At the DFT (LDA) level, Cu2Ba in #191 (remark: without LO-TO splitting) shows a highest optical phonon frequency at Γ of 183 cm⁻¹.
According to HSE06+D3(BJ), TiSn2S3Se3 in #156 (remark: doubtful: it includes the strain energy of another functional's geometry) has a ΔHf of -0.78 eV per atom.
At the PET-MAD-S 1.6 (machine-learned potential) level, W3RuN4 in P-3m1 shows an atomic volume of 10.1 Å^3/atom.
According to HLE17, VNbGaCrO8 in #8 (remark: doubtful) has a direction-averaged hole mass mh (harmonic mean) of 4.679 m_0.
According to DFT (PBEsol), ordered Si0.5Ge0.1Sn0.4 in #119 has an atomic volume of 25.8 Å^3/atom.
According to TM, ordered AlP0.5Sb0.5 in #156 (uniaxially strained by -1.5% along [11-20]) has an atomic volume of 24.1 Å^3/atom.
At the GW (G0W0 from r2SCAN) level, GaAl2P3 in C2221 shows a theoretical minimum direct band gap of 2.376 eV.
According to DFT (PBEsol), Ag2GaTlO4 in P-3m1 has a lowest ω_opt(Γ) (< 0 if imaginary) of 21.55 cm⁻¹.